Ta2RuAl [I4/mmm, no. 139]; DFT-PBEsol; resistivity times mean free path, ρλ (in the basal plane) 6.900 10⁻¹⁶ Ω m²; resistivity times mean free path, ρλ (along c) 8.872 10⁻¹⁶ Ω m²
B2 RuAl [Pm-3m, no. 221], (001) plane strained biaxially by -3%; DFT-PBEsol; resistivity times mean free path, ρλ (in the basal plane) 5.316 10⁻¹⁶ Ω m²; resistivity times mean free path, ρλ (along c) 5.663 10⁻¹⁶ Ω m²; energy relative to the unstrained cell 27.61 meV/atom; mean in-plane stress, positive in tension -11.40 GPa